| crystal | symmetry | functional | average DOS within approximately ±0.4 eV of the Fermi level [states/eV per atom] |
|---|---|---|---|
| zirconium aluminum gallium carbide (Zr6AlGa2C3) | C2/m, no. 12 | optB88-vdW | 0.408 |